* rock-salt ZrC, biaxially strained by -3% in the (110) plane: r²SCAN (remark: without LO-TO splitting) top zone-centre optical mode 498 1/cm [measured: unstrained ZrC (Fm-3m): zone-centre TO phonon 13 THz (zone-centre optical mode, TO and LO not distinguished)]